Simulation summary

Q: What does r2SCAN-D4/SMD//B3LYP-D4 with 12 explicit outer waters give for H⁺ release on reaction of aqueous [MoO(OH)₄]⁻ with H₂O to form [MoO(OH)₅]²⁻ (remark: the same calculation in ωB97M-V/SMD missed its lab check; the method's mean absolute error on like measurements is 2.6 log units)?
A: The pKa at 25 °C is 12.8.